Simulation summary

Calculations on the NiB/ZnO(000-1) metal-semiconductor junction with DFT-r2SCAN yield an interface energy of 1.26 J/m².
Calculations on the Ni₃Sb/CdSe(000-1) metal-semiconductor junction with DFT-r2SCAN yield an interface energy of 0.31 J/m².
Calculations on the MgCu₂/AlAs(001) metal-semiconductor junction with DFT-r2SCAN yield an interface energy of 0.62 J/m².
Calculations on the Zr₅Si₃/Si(110) metal-semiconductor junction, with interfacial Hf with DFT-r2SCAN yield an interface energy of 0.43 J/m².
Calculations on the VGe₂/SiGe(110) metal-semiconductor junction with DFT-r2SCAN yield an interface energy of 0.95 J/m².
With DFT-r2SCAN, we obtain for the Hf₂Si/AlGaN₂(000-1) metal-semiconductor junction an interface energy of -0.64 J/m².
Calculations on the Ni₃Ge/β-Ga₂O₃(010) metal-semiconductor junction with DFT-r2SCAN yield an interface energy of 2.15 J/m².
With DFT-r2SCAN, we obtain for the NiBi₂/Si(001) metal-semiconductor junction an interface energy of -0.03 J/m².
Calculations on the Y/GaAs(110) metal-semiconductor junction with DFT-r2SCAN yield an interface energy of -3.47 J/m².
With DFT-r2SCAN, we obtain for ScGa on GaSb(110) an interface energy of 0.59 J/m².
With DFT-r2SCAN, we obtain for the Ni₃Ga/GaN(10-10) metal-semiconductor junction an interface energy of 1.75 J/m².
Calculations on the YGa₂/CdS(000-1) metal-semiconductor junction with DFT-r2SCAN yield an interface energy of -1.89 J/m².